Simulation summary

At the r²SCAN+SOC level, tetragonal MnPdZn2 (space group I4/mmm) shows a magneto-crystalline anisotropy energy density K_MCA of 0.14 MJ/m³ and a magnetic anisotropy energy (MAE) of 0.051 meV per magnetic atom.